Al7BN8 (Cm, #8), substitutional Ta impurity at the Al site, an ordered alloy, on the 4b site with 4 N neighbours at a mean 1.90 Å; G0W0@r2SCAN + r2SCAN relaxation energies (remark: spin-orbit coupling matters here, and is left out; less sure for a partly filled d or f shell; the host's gap may be too narrow; not converged with the cell's size; not checked against measurements); (2+/+) level relative to the valence band maximum 3.54 eV; (+/0) level relative to the valence band maximum 3.83 eV; (0/-) level relative to the valence band maximum 4.59 eV
the reaction Ru(C2H5)Cp(CO)2* → Ru(CH3CH)Cp(CO)2* + H* on Ru(0001) precovered with 7.5 H per nm², 1.59 nm² cell; rev-vdW-DF2; d(C–H) at the transition state for the bond being cleaved 1.48 angstrom; transition-state imaginary-mode wavenumber with immobile slab atoms, sign dropped 705 cm-1; net charge on the adsorbate at the saddle point (Bader partitioning) -0.82 e; zero-point energy contribution to the forward activation barrier -0.18 eV
gaseous GaCl2(NHtBu), name: (tert-butylamido)dichlorogallium; PBE0-D3(BJ)//ωB97X-D3(BJ) (remark: not checked against measurements); electron affinity (adiabatic) 1.18 eV; VDE of the anion 2.63 eV
single gas-phase pair of neutral As and Tl atoms, lowest electronic state found, relative to the separate atoms; scalar-relativistic PBE0 (remark: not checked against measurements); interaction energy at a separation of 0.8 Å 588.1 eV; interaction energy at a separation of 0.9 Å 361.1 eV; interaction energy at a separation of 1 Å 223.0 eV